DFT results

Task: estimate the r²SCAN+U result for TlNp2Cl7 (space group C2/m).
Answer: VBM offset between the two spin channels 1.77 eV and spin splitting between the conduction band edges 0.62 eV